Calculated properties

* TaVCN [Imm2, orthorhombic]: PBEsol+DMFT calculated band gap 0.00 eV
* Ge3C [R-3m, rhombohedral]: HSEsol calculated band gap 0.00 eV
* TlAlPAs [P3m1], on the lattice of InAlPAs: WC calculated band gap 0.00 eV
* LiCaSeCl [R3m, rhombohedral]: hybrid DFT (HSE06) calculated band gap 4.02 eV
* ScIn2AlN4 [R-3m, rhombohedral], ε_biax = +3.6% in the (0001) plane, all other strains zero: DFT (PBEsol) calculated band gap 1.28 eV
* LuScSe2 [P4/mmm, tetragonal]: hybrid DFT (HSE06) calculated band gap 0.00 eV
* Fe5SiAs [P4/mmm, tetragonal], ε_biax = -3% in the (001) plane, all other strains zero: hybrid DFT (HSE06) calculated band gap 0.00 eV
* RbTaF6 [Fm-3m, cubic]: r²SCAN0 calculated band gap 9.93 eV
* RuNiCu2Al4 [Pmmm, orthorhombic]: hybrid DFT (HSE06) calculated band gap 0.00 eV
* Sc6Sn2C [Fm-3m], on the lattice of Sc6Sn2O: HSE12 calculated band gap 0.00 eV
* CaMg5P4 [P-3m1]: r²SCAN+SOC calculated band gap 1.67 eV
* Tl2HfBr6 [C2/m, monoclinic]: DD-RSH-CAM+SOC calculated band gap 4.96 eV
* LiZrRuBi [F-43m, cubic]: hybrid DFT (HSE06) calculated band gap 1.10 eV
* GeBiTe3 [R-3, rhombohedral], ε_[1-100] = +1.5%, uniaxial: HSE06+D3(BJ) calculated band gap 0.60 eV
* HfMo3N4 [I4/mmm, tetragonal]: DFT (r2SCAN) calculated band gap 0.00 eV
* SnGe4Si [Imm2, orthorhombic], at 1.5 GPa: hybrid DFT (HSE06) calculated band gap 0.61 eV
* Mg6In2C [P4/mmm, tetragonal]: r²SCAN+rVV10 calculated band gap 0.00 eV
* Mn6SSe2Te3 [Pm, monoclinic]: BEEF-vdW (remark: not the ground state) calculated band gap 0.00 eV
* delafossite LaCuO2 [R-3m]: hybrid DFT (HSE06) calculated band gap 3.83 eV
* Ca3AlO [Pm-3m, cubic], ε_[110] = +1%, uniaxial: AM05 calculated band gap 0.00 eV
* NaLiSe [P4/nmm, tetragonal]: DFT (PBEsol) calculated band gap 2.41 eV
* KLiO [Cmce, orthorhombic]: hybrid DFT (HSE06) calculated band gap 4.00 eV
* SrAuZn2Si [Fmm2, orthorhombic]: DFT-LDA calculated band gap 0.00 eV
* CaAu2In2 [I4/mmm, tetragonal]: HSE12 calculated band gap 0.00 eV